With HSE06 hybrid DFT, we obtain for the (100) surface of LaCuZnGa2 (I-4m2) (6.4 Å film) an E_vac − EF of 3.66 eV.

With GGA-PBEsol, we obtain for a film, in (11-20) orientation, of LaIrAs2 (about 10 Å thick (on the ordered crystal's own axes), with Y for the outermost La) an E_vac − EF of 4.17 eV.

Calculations on the (100) surface of SrRh2Zn2 (I4/mmm) (8.5 Å film) with GGA-PBEsol yield an E_vac − EF of 3.85 eV.

With r2SCAN meta-GGA, we obtain for a ZrTiB4(11-20) slab (P6/mmm, #191) (4.6 Å film) an E_vac − EF of 4.21 eV.